Simulation summary

zinc-blende GaAs in F-43m, As on Ga's site next to Sn on Ga's site, charge 0, spin 1/2, about Cs symmetry, nucleus: As with 4 Ga at 2.44 to 2.45 Å, 5.57 Å from the atom with the most spin, mean of 2 alike | PBEsol on HSE06 geometries | ⁷⁵As NQCC -10.9 MHz | site spin magnetisation (Voronoi-cell integration) 0.013 electrons
amorphous InGaZnO4 with a surface OH density of 6.9 nm⁻², band of the O-H stretch of weakly hydrogen-bonded OH bonded to In and Zn (one mode per cell) at the reacting site after the step O-H* + O-SiH2(NEt2)* → (O)2SiH2* + HNEt2 (earlier: SiH2(NEt2)2 binds at O-H and loses NEt2 as HNEt2), lateral cell size 1.2 nm² | DFT-PBEsol (remark: not checked against measurements; one small patch, and a learned potential made the glass; the product may have lower forms; rough, from few k-points) | infrared intensity per cell, sum of the two in-plane polarizations 400 km/mol
clean InAs (110), reaction Mg (adatom) + In (top layer) → Mg (top layer) + In (adatom) (incorporation of an adatom), 1.57 nm² slab cell | ωB97M-V//r²SCAN+rVV10 (remark: not checked against measurements; includes a rearrangement of the surface) | incorporation energy (negative if favourable) -0.80 eV
aqueous HF/H3PO4 etching of the B–O bond of B(OH)F-OSi(OH)3 (borosilicate glass cluster model), explicit solvation +3 H2O, 1 M etchant, components pre-bound, second alternative to the lowest path located, associative (addition first) | PBE0-D3(BJ)/SMD//B3LYP-D4 (remark: this method missed its lab check) | Gibbs free energy barrier at 25 °C (largest rise from the reactants or any preceding minimum) 56.0 kJ mol⁻¹
gaseous Ir(thd)(CO), name: carbonyl(2,2,6,6-tetramethyl-3,5-heptanedionato)iridium | G0W0@ωB97X-D3(BJ)//ωB97X-D3(BJ) (remark: not checked against measurements) | vertical ionization energy from occupied level 25 (counted from the HOMO, degenerate levels as one) 17.9 eV | vertical ionization energy from occupied level 26 (counted from the HOMO, degenerate levels as one) 18.5 eV | vertical ionization energy from occupied level 27 (counted from the HOMO, degenerate levels as one) 19.7 eV | vertical ionization energy from occupied level 28 (counted from the HOMO, degenerate levels as one) 21.2 eV | vertical ionization energy from occupied level 29 (counted from the HOMO, degenerate levels as one) 22.5 eV | vertical ionization energy from occupied level 30 (counted from the HOMO, degenerate levels as one) 23.9 eV
the reaction SiH4* → SiH3* + H* on Si-terminated IrSi(011) (axes b < a < c) precovered with 7.6 Si per nm², 1.57 nm² cell | r²SCAN+rVV10//rev-vdW-DF2 (remark: the same calculation in rev-vdW-DF2 missed its lab check on clean surfaces' barriers) | intrinsic activation energy of the surface step, from the adsorbed reactant 0.20 eV | reverse activation barrier from the separately adsorbed products 1.37 eV | E_TS relative to the gas-phase reactant -0.12 eV
Ag (elemental silver), Mg–vacancy defect pair (Mg_{Ag}–V_{Ag}), in the lowest-energy configuration along its migration path | DFT (r2SCAN) (remark: the same calculation in PBEsol missed its lab check) | lowest principal value of the force dipole tensor (positive when it dilates the crystal) -3.4 eV | middle principal value of the elastic dipole tensor P_ij (positive = expands the crystal) -3.2 eV | P_1 (elastic dipole principal values ordered P_1 ≥ P_2 ≥ P_3, positive for dilatation of the crystal) -3.2 eV
wurtzite AlN in P63mc, Si on Al's site next to Ti on Al's site, charge 0, spin 1, about C1 symmetry, nucleus: Ti with 4 N at 2.06 to 2.18 Å, part of the defect and with the most spin | hybrid DFT (HSE06) (remark: not checked against measurements) | ⁴⁷Ti quadrupolar coupling constant -10.9 MHz | η 0.28
SnF4(001), reaction Sn* + 4 F* + HBr(g) → Sn vacancy + SnF3Br(g) + HF(g) at a top Sn atom (originally bonded to 6 F), 1.65 nm² cell | ωB97M-V//r²SCAN+rVV10 (remark: r2SCAN+rVV10 missed its lab check on which materials etch) | energy change of the overall reaction per etched atom 3.66 eV
amorphous GaZnO_x (Ga/Zn = 1/5), O atom (neighbours Zn at 1.95 Å (which has 4 O), Zn at 1.96 Å (4 O), Zn at 2.01 Å (4 O), Zn at 2.07 Å (4 O)), sample 6, generated by quenching, no defect introduced, smeared by 1 eV, energy axis anchored to the peak position measured for ZnO | r²SCAN with half a core hole (remark: such values missed their lab check; a learned potential made the glass) | O K-edge absorption onset at a cross section of 0.25 Mb 531.82 eV | O K-edge absorption centroid position in the 528–548 eV window 538.84 eV | O K-edge XAS peak position (1st of 2 peaks) 534.1 eV | O K-edge NEXAFS peak energy (2nd peak out of 2) 537.7 eV
the reaction Cu(P(CH3)3)(acac)* → Cu(P(CH3)3)* + acac* on Al-terminated θ-CuAl2(001) precovered with 10.9 Al per nm², 1.83 nm² cell, acac: acetylacetonate | r²SCAN+rVV10//rev-vdW-DF2 (remark: the same calculation in rev-vdW-DF2 missed its lab check on clean surfaces' barriers; the saddle has no imaginary mode on a rigid slab; an earlier saddle may be higher; it binds differently on the clean surface; the clean surface's cell may differ in width; the clean surface's value is doubtful) | change in transition-state energy from the clean surface, with both energies relative to the gas 0.40 eV
amorphous InGaO_x (In/Ga = 1/2), O atom (bonded to 1 In and 2 Ga at 1.83 to 2.07 Å), quenched, defect-free, sample ID 4 | r²SCAN with semicore states (remark: such values missed their lab check; a learned potential made the glass) | nuclear quadrupole coupling constant C_Q of ¹⁷O 5.43 MHz
acetylacetone (enol) adsorbed on bare 4H-SiC(11-20), not dissociated, surface concentration 0.93E14 cm-2 | r²SCAN+rVV10 (remark: at best metastable, as a reacted form is lower in r2SCAN+rVV10) | shortest adsorbate–surface C–Si distance 1.92 Å | shortest adsorbate–surface O–Si distance 1.67 Å | minimum C–C bond length, adsorbate to surface 1.61 Å | maximum change in C–C bond length upon adsorption 0.190 Å | largest adsorption-induced change in C-O bond length 0.159 Å | largest adsorption-induced change in O-H bond length -0.053 Å
gaseous InMe(SiMe3), name: methyl(trimethylsilyl)indium | binary-encounter-Bethe (BEB) theory on G0W0 levels//ωB97X-D3(BJ) (remark: not checked against measurements) | electron-impact ionization rate constant (Maxwellian EEDF, T_e = 2 eV) 1.6e-15 m³/s | electron-impact ionization rate constant (Maxwellian EEDF, T_e = 3 eV) 8.2e-15 m³/s | electron-impact ionization rate constant (Maxwellian EEDF, T_e = 5 eV) 4e-14 m³/s | electron-impact ionization rate constant (Maxwellian EEDF, T_e = 10 eV) 1.8e-13 m³/s
a single Mo adatom on Cu(111) with a quarter monolayer of I | DFT-PBEsol (remark: the same calculation in r2SCAN+rVV10 missed its lab check on metal adatoms; the adatom is only metastable, as it can enter the surface; the adatom is metastable, as it's lower once it enters or rearranges the surface; the added element's arrangement is assumed) | ΔE_ads from the free atom (negative = exothermic) -4.186 eV
Ge (germanium), substitutional Ru dopant (Ru_{Ge}), at the measured lattice, charge -1, spin 1/2, about C3v symmetry, nucleus: Ru with 4 Ge at 2.34 to 2.37 Å, part of the defect and with the most spin | PBEsol on HSE06 geometries (remark: sensitive to the k-mesh) | site spin magnetisation (Voronoi-cell integration) 0.191 electrons